DFT results

beta-silicon nitride, nearest-neighbor P_Si–V_N pair, charge 0, on the N site with 3 Si at 1.73 to 1.74 Å, atom: P with 3 N at 1.71 to 1.72 Å, part of the defect by r2SCAN (remark: the vacancy's electrons may be shared out unevenly) → ground-state partial charge on phosphorus from Bader analysis 2.09 e
In-Ga-Zn oxide (amorphous, 1:1:4 metal atomic ratio), Zn atom (neighbours O at 1.92, 1.96 and 1.98 Å; nearest metal Zn at 2.74 Å; 1.99 Å from the defect) with the most spin in its sphere at an O vacancy (charge +1; the missing O was bonded to 4 Zn; nearest metals Zn at 2.0 Å, Zn at 2.1 Å, Zn at 2.2 Å, Zn at 3.2 Å and Zn at 3.3 Å) by HSE06 on r2SCAN geometries (remark: not checked against measurements; a learned potential made the glass; the isotropic part lacks core polarization; this form is never the stable one in HSE06) → contact hyperfine coupling to the Zn-67 nucleus 239 MHz, smallest-magnitude principal component of the zinc-67 hyperfine interaction 228 MHz, principal value of A(⁶⁷Zn) with the second-largest magnitude 230 MHz, principal ⁶⁷Zn hyperfine coupling constant of largest magnitude 259 MHz
gas-phase dissociation MoO2(NEt2)⁺ → MoO2⁺ + NEt2 by ωB97M-V//ωB97X-D3(BJ) (remark: not checked against measurements) → D(0 K) 4.52 eV
an O vacancy in amorphous InGaZnO4 of low density (4.75 g/cm³), mean over sites by HSE06 (remark: a learned potential made the glass; not checked against measurements; the RPA puts such levels lower in energy) → Ec − ε(2+/0) 0.45 eV, CTL (+2/0) depth from the CBM, including any downhill hop at each charge 0.32 eV, +2/0 thermodynamic charge-state transition level below the conduction band minimum, one site for both charges 0.52 eV
bare Mo(110), reaction [C6H17N2Si]* + Mo(C6H6)2 → [C6H17N2Si]Mo(C6H6)* + C6H6 at a full inhibitor layer of bis(dimethylamino)dimethylsilane (bound by SiMe2(NMe2)2 → SiC6H17N2* + ½ H2; 2.0 per nm²), 1.54 nm² cell, gas at 10 Pa by transition-state theory on optB88-vdW//r2SCAN+rVV10 (remark: not checked against measurements; a spectator ligand has slipped on or left its metal; a structure isn't fully relaxed; from a constrained structure, not a true saddle; with estimated vibrations) → log10 of the site-normalized net reaction rate in s⁻¹ at 150 °C, with competing channels neglected -22.9, log10 of the site-normalized net reaction rate in s⁻¹ at 250 °C, with competing channels neglected -18.0, log10 of the site-normalized net reaction rate in s⁻¹ at 350 °C, with competing channels neglected -14.6
H-covered Ge(001)-2×1, with its top layer of Si, band of the rock of SiH2 bonded to two Ge (2 modes per cell) at the reacting site before the step H* + H* → H2(g) (with both atoms from the first of two neighbouring top atoms that aren't dimerised (SiH-H and SiH-H); each site atom also has an outer H), 2.6 nm² cell by r2SCAN+rVV10 (remark: not checked against measurements; this method's intensities are noisy on Si and Ge, and weak ones by twofold or more) → infrared intensity per cell for polarization perpendicular to the surface 0.2 km/mol
4H-SiC (space group P63mc), Co on Si's site, 4H polytype, charge 0, spin 1/2, on the hexagonal site of Si, about Cs symmetry, nucleus: Si with 4 C at 1.88 to 1.90 Å, 3.08 Å from the atom with the most spin, mean of 2 alike by r2SCAN on HSE06 geometries (remark: may be spin-contaminated) → net spin within the atom's Voronoi cell 0.003 electrons
diamond cubic silicon, nearest-neighbor C_i–H_i pair, in its lowest form at each charge by r2SCAN → ΔV_rel (q = -1, EF = EV) 6.2 Å3, relaxation volume ΔV_rel of the -1 charge state, Fermi energy at the conduction band edge 9.0 Å3, lowest (most negative or least positive) strain derivative of the formation energy among defect orientations, (001) biaxial tension, charge state -1, Fermi level at the valence band maximum -139 meV/%, upper bound over defect orientations of the formation energy change per unit tensile biaxial strain in the (001) plane, charge -1, Fermi level at VBM 128 meV/%, strain sensitivity of the defect formation energy under [110] uniaxial tensile stress, signed minimum over orientations (q = -1, Fermi level at VBM) -74 meV/%, formation energy change per unit tensile strain under [110] uniaxial stress, highest value over orientations, q = -1, EF at the valence band maximum 105 meV/%
the reaction Ru(EtCp)* + H* → Ru* + EtCpH* on Al-terminated RuAl(100), EtCpH: 1-ethylcyclopentadiene by r2SCAN+rVV10//rev-vdW-DF2 (remark: this method puts whole depositions too far uphill) → reaction energy with each species adsorbed separately 1.83 eV
gas-phase reaction Sn(CH2Ph)Cl3 → SnCl3 + CH2Ph by a collision-limit estimate on PBE0-D3(BJ) (remark: not checked against measurements) → upper limit of log10 k∞ (k∞ in s⁻¹) at 200 °C -5.1, upper limit of log10 k∞ (k∞ in s⁻¹) at 300 °C -0.7, upper limit of log10 k∞ (k∞ in s⁻¹) at 400 °C 2.3
NH2 overlayer on tetragonal MoSi2(110) (mixed Mo/Si termination), 1.25 nm² cell by optB88-vdW//rev-vdW-DF2 (remark: not checked against measurements; the surface itself rearranges) → integral formation energy per adsorbate at 11.2 nm⁻², NH3(g)/H2(g) references -0.40 eV, integral formation energy per adsorbate at 12.8 nm⁻², NH3(g)/H2(g) references -0.31 eV, integral formation energy per adsorbate at 14.4 nm⁻², NH3(g)/H2(g) references -0.08 eV
gaseous SnH2Et, name: ethyldihydridotin by B2GP-PLYP-D3(BJ)//ωB97X-D3(BJ) (remark: not checked against measurements) → VIE 7.72 eV, adiabatic ionization energy 6.95 eV, EA_vert 1.11 eV, adiabatic electron affinity (EA_a) 1.71 eV, vertical detachment energy of the anion 2.12 eV
heavily Al-doped Si3Ge (P-4m2) with 1.04% substitution on the Si sublattice (3.8×10²⁰ cm⁻³), ordered alloy, periodic array of neutral dopants, site beside 2 Si and 2 Ge, at the undoped r2SCAN lattice, site symmetry mm2, no spin-orbit coupling by TASK on r2SCAN geometries (remark: the same calculation in HSE06 missed its lab check; another form is close in energy, and other methods may prefer it) → conductivity effective mass along c for the undoped host with rigid bands at the same hole concentration 0.293 m_0, optical effective mass perpendicular to the c axis of the undoped host in the rigid-band approximation at the same hole concentration 0.296 m_0
a Si dangling bond (backed by two Si and one O) with added SH near the interface of HfO2/SiO2 on Si(001), 0.6 Å into the Si from interface 1, the upper (001) face of Si against SiO2 by HSE06 (remark: one site in one model; the site was built around H, so may be tight; a lower structure may be missing; not checked against measurements) → passivation reaction energy (negative if exothermic) exchanging atoms with orthorhombic S8 and H2 molecules (Fermi level at mid-gap of Si) -1.44 eV, reaction energy for passivation by H2S with release of 1/2 H2 (EF at Si mid-gap, negative = exothermic) -1.02 eV
SrAu2Ga2 (space group P4/nmm), r2SCAN structure by LAK → average Fermi velocity 7.73 ×10⁵ m/s
borophosphosilicate glass (Si28B6P4O75, B:P:Si = 3:2:14), reaction P-O + NH3 → P-NH2 + H-O of one molecule with one P-O bond, at one 1.56 Å bond picked for a low transition state, with the attacked P bonded to 4 O, and the leaving O to 1 B and 1 P at an angle of 110° to the bond by transition-state theory on r2SCAN+rVV10 (remark: not checked against measurements; the glass is a bond-switching model; other bonds change too; may be several orders of magnitude too high; the highest of 2 saddles; includes a lasting rearrangement of the glass; no tunnelling or back reaction) → base-10 logarithm of the per-bond reaction rate in s⁻¹ under equilibrium with the gas phase (p = 1 bar, T = 25 °C) -10.8